Calculated properties

TaRuO4 (Cmmm), (100) surface, 12.8 Å film by DFT-LDA => avg. NN distance rNN 1.936 angstrom, film thickness measured between the outermost atomic centers 12.13 angstrom, min. internuclear distance 1.818 angstrom
TaVO₄(100) slab (Cmmm, orthorhombic), thickness t = 13.1 Å by GGA-PBEsol => avg. NN distance rNN 1.913 angstrom, film thickness measured between the outermost atomic centers 12.42 angstrom, min. internuclear distance 1.785 angstrom
MnCaSi(100) slab (P4/nmm, tetragonal), thickness t = 9.8 Å by GGA-PBE => avg. NN distance rNN 2.553 angstrom, film thickness measured between the outermost atomic centers 8.256 angstrom, min. internuclear distance 2.287 angstrom
MoZrN₂(112̄0) slab (P6̄m2, hexagonal), thickness t = 9.0 Å by GGA-PBE => avg. NN distance rNN 2.117 angstrom, film thickness measured between the outermost atomic centers 7.675 angstrom, min. internuclear distance 2.032 angstrom
Cd2Zn3S4Se (R3m), (11-20) surface, 5.9 Å film by GGA-PBEsol => avg. NN distance rNN 2.345 angstrom, film thickness measured between the outermost atomic centers 4.488 angstrom, min. internuclear distance 2.245 angstrom
HfNiSi2 (Pmn21), (100) surface, 5.8 Å film by GGA-PBE => avg. NN distance rNN 2.451 angstrom, film thickness measured between the outermost atomic centers 4.173 angstrom, min. internuclear distance 2.316 angstrom
CaSrPBr(110) slab (P4/mmm, tetragonal), thickness t = 6.1 Å by GGA-PBEsol => avg. NN distance rNN 2.924 angstrom, film thickness measured between the outermost atomic centers 3.257 angstrom, min. internuclear distance 2.922 angstrom
AlGaAsSb(010) slab (Cm, monoclinic), thickness t = 10.5 Å by GGA-PBE => avg. NN distance rNN 2.523 angstrom, film thickness measured between the outermost atomic centers 9.193 angstrom, min. internuclear distance 2.430 angstrom
WGeSi, (100) film, about 8 Å thick, with C for the outermost Ge by GGA-PBEsol => avg. NN distance rNN 2.378 angstrom, thickness t measured between outermost atomic centres 6.569 angstrom, distance from a substituted site to the nearest host atom in the film 2.051 angstrom
vacancy-ordered double perovskite Cs2PbCl6 (Fm-3m), (110) surface, 15.3 Å film by GGA-PBE => avg. NN distance rNN 2.826 angstrom, film thickness measured between the outermost atomic centers 14.95 angstrom, min. internuclear distance 2.551 angstrom
alpha-SnS (Pnma, orthorhombic), atomically thin sheet, layer number N = 1 by rev-vdW-DF2 => avg. NN distance rNN 2.585 angstrom, thickness t measured between outermost atomic centres 2.946 angstrom, cell length a 4.053 angstrom, b-axis lattice constant 4.200 angstrom
HgCd₂Mg₂S₅(112̄0) slab (R3m, rhombohedral), thickness t = 8.2 Å by GGA-PBEsol => avg. NN distance rNN 2.433 angstrom, film thickness measured between the outermost atomic centers 6.730 angstrom, min. internuclear distance 2.363 angstrom
Si3C2Ge (I-4m2), (100) surface, 9.8 Å film by GGA-PBEsol => avg. NN distance rNN 1.960 angstrom, film thickness measured between the outermost atomic centers 9.573 angstrom, min. internuclear distance 1.811 angstrom
HfSiC₂(112̄0) slab (R3m, rhombohedral), thickness t = 8.3 Å by r²SCAN => avg. NN distance rNN 1.927 angstrom, film thickness measured between the outermost atomic centers 6.918 angstrom, min. internuclear distance 1.805 angstrom
Si2N2O (Cmc21), (110) surface, 9.4 Å film by GGA-PBEsol => avg. NN distance rNN 1.655 angstrom, film thickness measured between the outermost atomic centers 7.818 angstrom, min. internuclear distance 1.607 angstrom
ZrHfO₄(110) slab (I4₁/a, tetragonal), thickness t = 5.4 Å by GGA-PBEsol => avg. NN distance rNN 2.054 angstrom, film thickness measured between the outermost atomic centers 4.634 angstrom, min. internuclear distance 1.958 angstrom
CoNi2Si6 (Immm), (100) surface, 3.8 Å film by r²SCAN => avg. NN distance rNN 2.279 angstrom, film thickness measured between the outermost atomic centers 2.061 angstrom, min. internuclear distance 2.271 angstrom
Co₄Fe(001) slab (Immm, orthorhombic), thickness t = 12.6 Å by GGA-PBE => avg. NN distance rNN 2.433 angstrom, film thickness measured between the outermost atomic centers 11.09 angstrom, min. internuclear distance 2.393 angstrom
Cu₄Au(101̄1) slab (R3̄m, rhombohedral), thickness t = 6.9 Å by DFT-LDA => avg. NN distance rNN 2.442 angstrom, film thickness measured between the outermost atomic centers 5.713 angstrom, min. internuclear distance 2.398 angstrom
PtSeTe (P3m1, trigonal), atomically thin sheet, 2-layer slab by PBE+D3(BJ) => avg. NN distance rNN 2.609 angstrom, thickness t measured between outermost atomic centres 27.55 angstrom, mean interlayer d-spacing 14.83 angstrom
tolbachite (CuCl₂) (C2/m, monoclinic), atomically thin sheet, 3-layer slab by PBE+D3(BJ) => avg. NN distance rNN 2.284 angstrom, thickness t measured between outermost atomic centres 14.24 angstrom, mean interlayer d-spacing 5.744 angstrom
In4GaP5 (Imm2), (100) surface, 8.2 Å film by GGA-PBEsol => avg. NN distance rNN 2.451 angstrom, film thickness measured between the outermost atomic centers 6.784 angstrom, min. internuclear distance 2.323 angstrom
Pt₂GeSi(100) slab (Pmn2₁, orthorhombic), thickness t = 7.3 Å by GGA-PBE => avg. NN distance rNN 2.426 angstrom, film thickness measured between the outermost atomic centers 5.891 angstrom, min. internuclear distance 2.364 angstrom
Ag(001) slab, thickness t = 8.3 Å by GGA-PBE => avg. NN distance rNN 2.904 angstrom, film thickness measured between the outermost atomic centers 6.143 angstrom, min. internuclear distance 2.904 angstrom